DD-r2SCAN gives the tungsten–oxygen complex (W_Hf–O_i) in HfZrO4 (space group Pc, No. 7) (ordered alloy, ground-state structure in each charge state) (remark: the supercell may bias an open shell's anisotropy; not checked against measurements) a lowest principal value of the elastic dipole (positive if it expands the crystal) (charge -1, Fermi level at the valence band top) of 3.6 eV, a middle principal value of the elastic dipole (positive if it expands the crystal) (charge -1, Fermi level at the valence band top) of 4.9 eV and a highest principal value of the elastic dipole (positive if it expands the crystal) (charge -1, Fermi level at the valence band top) of 11.3 eV.

DD-r2SCAN predicts that osmium incorporated on the silicon sublattice (OsSi) in β-Si3N4 (space group P6_3/m, No. 176) (global-minimum configuration found for each charge state) (remark: the supercell may bias an open shell's anisotropy; not checked against measurements) has a lowest principal value of the elastic dipole (positive if it expands the crystal) (charge +1, Fermi level at the valence band top) of 5.2 eV, a middle principal value of the elastic dipole (positive if it expands the crystal) (charge +1, Fermi level at the valence band top) of 13.8 eV and a highest principal value of the elastic dipole (positive if it expands the crystal) (charge +1, Fermi level at the valence band top) of 15.1 eV.

HSE06 predicts that potassium incorporated on the gallium sublattice (KGa) in GaN (global-minimum configuration found for each charge state) (remark: the spin is unsure; not checked against measurements) has a lowest principal value of the elastic dipole (positive if it expands the crystal) (charge 0) of 17.4 eV, a middle principal value of the elastic dipole (positive if it expands the crystal) (charge 0) of 19.8 eV and a highest principal value of the elastic dipole (positive if it expands the crystal) (charge 0) of 19.8 eV.

DD-r2SCAN predicts that cadmium incorporated on the silicon sublattice (CdSi) in zinc-blende SiGe (ordered alloy, ground-state structure in each charge state) (remark: not checked against measurements) has a lowest principal value of the elastic dipole (positive if it expands the crystal) (charge -1, Fermi level at the valence band top) of 1.1 eV, a middle principal value of the elastic dipole (positive if it expands the crystal) (charge -1, Fermi level at the valence band top) of 8.6 eV and a highest principal value of the elastic dipole (positive if it expands the crystal) (charge -1, Fermi level at the valence band top) of 8.6 eV.

HSE06 gives palladium incorporated on the hafnium sublattice (PdHf) in baddeleyite-type HfO2 (global-minimum configuration found for each charge state) (remark: not checked against measurements) a lowest principal value of the elastic dipole (positive if it expands the crystal) (charge -2, Fermi level at the valence band top) of 0.0 eV, a middle principal value of the elastic dipole (positive if it expands the crystal) (charge -2, Fermi level at the valence band top) of 8.9 eV and a highest principal value of the elastic dipole (positive if it expands the crystal) (charge -2, Fermi level at the valence band top) of 14.0 eV.

HSE06 predicts that a substitutional yttrium impurity (YSi) in Si (global-minimum configuration found for each charge state) has a lowest principal value of the elastic dipole (positive if it expands the crystal) (charge +1, Fermi level at the valence band top) of 2.6 eV, a middle principal value of the elastic dipole (positive if it expands the crystal) (charge +1, Fermi level at the valence band top) of 6.1 eV and a highest principal value of the elastic dipole (positive if it expands the crystal) (charge +1, Fermi level at the valence band top) of 10.9 eV.

DD-r2SCAN predicts that the carbon–vacancy complex (CAs–VAs) in GaAs (global-minimum configuration found for each charge state) has a lowest principal value of the elastic dipole (positive if it expands the crystal) (charge 0) of -24.2 eV, a middle principal value of the elastic dipole (positive if it expands the crystal) (charge 0) of -14.2 eV and a highest principal value of the elastic dipole (positive if it expands the crystal) (charge 0) of -10.2 eV.

DD-r2SCAN predicts that the germanium–oxygen complex (Ge_Ga–O_i) in monoclinic Ga2O3 (global-minimum configuration found for each charge state) (remark: not checked against measurements) has a lowest principal value of the elastic dipole (positive if it expands the crystal) (charge -1, Fermi level at the valence band top) of 7.5 eV, a middle principal value of the elastic dipole (positive if it expands the crystal) (charge -1, Fermi level at the valence band top) of 15.5 eV and a highest principal value of the elastic dipole (positive if it expands the crystal) (charge -1, Fermi level at the valence band top) of 16.5 eV.